DFT results

Crystal; System; Method; Remark; Work function with the adsorbate [eV]
Ru(0001)-(2×2) with 0.25 ML of O in hcp sites; intact adsorbed RuO4, coverage 0.99 per nm²; r2SCAN on r2SCAN+rVV10 geometries; "partly dissociated, with a bond stretched by over 18%; at best metastable, as a reacted form is lower"; 5.65
bare RuAl(110) surface; intact adsorbed CF3, coverage 1.00 per nm²; r2SCAN on r2SCAN+rVV10 geometries; at best metastable, as a reacted form is lower; 5.24
Ir(111) (clean surface); intact adsorbed CH3, coverage 0.98 per nm²; r2SCAN on r2SCAN+rVV10 geometries; -; 5.37
Cu(111) (clean surface); intact adsorbed MoOCl4, coverage 1.14 per nm²; r2SCAN on r2SCAN+rVV10 geometries; at best metastable, as a reacted form is lower; 5.26